According to MACE-MPA-0 (machine-learned potential), LaYCr2O6 [R3] (+2% uniaxial strain along [0001]) has a strain energy per atom of 2.316 meV/atom and an applied uniaxial stress (σ > 0 for tension) of 3.059 GPa.